{"compound": "monoclinic Cd2Hg2S3Te", "space_group": "Pc", "method": "HSE06 hybrid DFT", "remark": "doubtful: it includes the strain energy of another functional's geometry", "mixing enthalpy with respect to Pmn21 Hg4S3Te and Pmn21 Cd4S3Te [meV per atom]": 1.375}
{"compound": "orthorhombic Pt2CuGa", "space_group": "Pmmm", "method": "MACE-MPA-0 (machine-learned potential)", "Hill shear modulus [GPa]": 54.00, "isotropic Young's modulus in the Voigt–Reuss–Hill (VRH) scheme [GPa]": 148.0, "Poisson's ratio from the Hill-averaged bulk and shear moduli": 0.371, "longitudinal wave speed cL in a polycrystal [km s⁻¹]": 4.154, "polycrystalline transverse sound velocity [km s⁻¹]": 1.883, "elastic Debye temperature θD [K]": 260.6}
{"compound": "monoclinic Ti2Ta2C3", "space_group": "C2/m", "method": "PET-OMat-S (machine-learned potential)", "ΔEf [eV atom⁻¹]": -0.81}
{"compound": "orthorhombic LaLu3S4F4", "space_group": "Imm2", "method": "DD-RSH-CAM+SOC", "calculated energy band gap [eV]": 3.78}
{"compound": "monoclinic ScVO4", "space_group": "P2/c", "system": "-0.8% uniaxial strain parallel to [010]", "method": "DFT (PBEsol)", "remark": "doubtful: two programs disagree under PBEsol", "ε(0)": 34.0}
{"compound": "hexagonal SrPtO3", "space_group": "P63mc", "method": "TPSS", "ΔEf [eV atom⁻¹]": -1.51}
{"compound": "triclinic K4NiP2S8", "space_group": "P-1", "method": "DFT (PBEsol)", "remark": "doubtful", "directional harmonic mean hole mass ⟨1/mh*⟩⁻¹ [m0]": 3.305}
{"compound": "Mg2AuAg", "space_group": "P4/mmm", "method": "DFT (PBEsol)", "atomic volume [Å^3/atom]": 17.4}